Relaxed structures from a DFT study of a free-standing (100) film of 6 cation layers cut from non-polar orthorhombic (Pbcn) ZrO2; indexed on a 5.0 × 5.6 × 5.2 Å cell, with 1 HF taken up on each face per 29 Å² cell

They can include metastable forms, forms that only their symmetry keeps from distorting, and reference structures, such as a clean host or a free molecule. Many lattices were held, and may come from another functional. Learned potentials proposed many of the starting structures, and made any amorphous part.

A film (2 F, 2 H, 24 O and 12 Zr atoms), relaxed in r2SCAN+rVV10:
40
Lattice="5.183 0 0 0 5.615 0 0 0 29.5" pbc="T T F"
H 3.181 4.314 7.011
F 3.301 2.356 7.161
O 0.101 0.036 7.537
O 2.744 4.987 7.551
Zr 3.872 0.993 8.456
Zr 1.125 4.491 8.798
O 5.072 2.63 9.486
O 2.321 0.3 9.806
O 2.399 3.116 9.778
O 4.953 5.473 10.072
Zr 1.195 1.658 10.922
Zr 3.796 3.935 11.001
O 3.006 2.136 12.007
O 0.393 3.406 11.994
O 2.985 4.974 12.51
O 0.444 0.651 12.564
Zr 3.837 1.152 13.567
Zr 1.213 4.464 13.562
O 4.977 2.499 14.672
O 2.379 3.134 14.662
O 2.386 0.303 14.826
O 4.97 5.283 14.835
Zr 1.245 1.65 15.931
Zr 3.804 3.954 15.937
O 3.035 2.152 16.934
O 0.393 3.443 16.988
O 0.414 0.666 17.491
O 2.984 5.011 17.504
Zr 1.204 4.482 18.497
Zr 3.786 1.144 18.576
O 2.36 2.944 19.426
O 4.911 2.502 19.692
O 4.989 5.301 19.72
O 2.48 0.172 20.013
Zr 3.715 3.926 20.7
Zr 1.279 1.808 21.042
O 0.152 3.43 21.947
O 2.691 2.765 21.961
F 0.709 0.447 22.34
H 0.588 4.101 22.489
